DFT results

| Compound | Symmetry | Method | Result |
|---|---|---|---|
| beta-chromium oxyhydroxide | Pmn2₁ | r2SCAN+U | Λ50 (r2SCAN+U phonon BTE, 300 K) 85.0 nm; four-phonon contribution to the total scattering rate of heat-carrying phonons at 300 K (BTE, r2SCAN+U) 4.2 %; ratio of polycrystalline (50 nm grains) to single-crystal lattice thermal conductivity at 300 K in r2SCAN+U 37.8 % |
| Mn₂OF₃ | Imma | r2SCAN+U | Λ50 (r2SCAN+U phonon BTE, 300 K) 10.0 nm; four-phonon contribution to the total scattering rate of heat-carrying phonons at 300 K (BTE, r2SCAN+U) 10.5 % |
| NiTeO4 | P21/c | r2SCAN+U | Λ50 (r2SCAN+U phonon BTE, 300 K) 56.2 nm; four-phonon contribution to the total scattering rate of heat-carrying phonons at 300 K (BTE, r2SCAN+U) 4.0 % |
| Y3MoO6 | R-3 | r2SCAN+U | Λ50 (r2SCAN+U phonon BTE, 300 K) 109.7 nm; four-phonon contribution to the total scattering rate of heat-carrying phonons at 300 K (BTE, r2SCAN+U) 2.1 % |